Calculated properties

Within r2SCAN+rVV10, B1-phase ZnO with Co occupying 8.33% of cation sites (zero external stress, random alloy modelled by one Zn<sub>44</sub>Co<sub>4</sub>O<sub>48</sub> SQS) (remark: this method missed its lab check; a structure has almost no gap, so the k-mesh may be too coarse) is found to have an energy relative to the wurtzite phase of 137.6 meV per formula unit.
Within r²SCAN, layered hexagonal GaN alloyed with Cr (25% of the cation sublattice), flat layers imposed (zero external stress, random alloy modelled by one Ga<sub>36</sub>Cr<sub>12</sub>N<sub>48</sub> SQS) (remark: not checked against measurements; a structure has almost no gap, so the k-mesh may be too coarse; an electronic state is unsure) is found to have an energy relative to the wurtzite phase of 281.3 meV per formula unit.
zinc blende AlN with Mg on 12.5% of the cation sites and W on 4.17% of the cation sites (stress-free, one quasi-random Al40Mg6W2N48 cell) was studied in HSE06 on r2SCAN+rVV10 geometries (remark: not checked against measurements), where its energy relative to the wurtzite phase equals 56.5 meV per formula unit.
Within GGA-PBEsol, magnesium-doped zinc blende BeO, 41.7 at.% on the cation sublattice (zero external stress, random alloy modelled by one Be<sub>28</sub>Mg<sub>20</sub>O<sub>48</sub> SQS) (remark: not checked against measurements) is found to have an energy relative to the wurtzite phase of 32.4 meV per formula unit.
Within r²SCAN, zinc blende Al0.75Sc0.25N with Mg on 2.08% of the cation sites and Zr on 2.08% of the cation sites (stress-free, one quasi-random Al34Sc12ZrMgN48 cell) (remark: not checked against measurements) is found to have an energy relative to the wurtzite phase of 110.3 meV per formula unit.
Within GGA-PBEsol, layered hexagonal phase of Al<sub>0.67</sub>Sc<sub>0.33</sub>N containing magnesium at 2.08% and silicon at 2.08% of the cation sites, constrained to stay flat (zero external stress, random alloy modelled by one Al<sub>30</sub>Sc<sub>16</sub>SiMgN<sub>48</sub> SQS) (remark: not checked against measurements) is found to have an energy relative to the wurtzite phase of 40.5 meV per formula unit.
Within GGA-PBEsol, rock salt ZnO with Li on 4.17% of the cation sites and B on 4.17% of the cation sites (stress-free, one quasi-random Zn44Li2B2O48 cell) (remark: the same calculation in r2SCAN+rVV10 missed its lab check) is found to have an energy relative to the wurtzite phase of 223.5 meV per formula unit.
Within r2SCAN+rVV10, layered hexagonal phase of ZnO containing lithium at 4.17% and aluminum at 4.17% of the cation sites, constrained to stay flat (zero external stress, random alloy modelled by one Zn<sub>44</sub>Li<sub>2</sub>Al<sub>2</sub>O<sub>48</sub> SQS) (remark: not checked against measurements) is found to have an energy relative to the wurtzite phase of 96.3 meV per formula unit.